| formula | space group | theory | formation energy [eV per atom] |
|---|---|---|---|
| TiTa2WP4 | Pmm2 | r²SCAN | -0.93 |
| Ta₃Sc₂C₅ | C2/m | r²SCAN | -0.84 |
| WPd3 | P63/mmc | r²SCAN | 0.06 |
| CdAlBS4 | I-4 | r²SCAN+rVV10 | -0.84 |
| ScSiTe | P3̄m1 | r²SCAN+rVV10 | -0.77 |
| V₄AlCe₂LiO₁₆ | C2/m | HSE06 | -2.71 |
| Co₃Mn₄ | R3̄ | r²SCAN | -0.16 |
| Ga₅Li₃N₆ | Cm | HSE06 | -0.51 |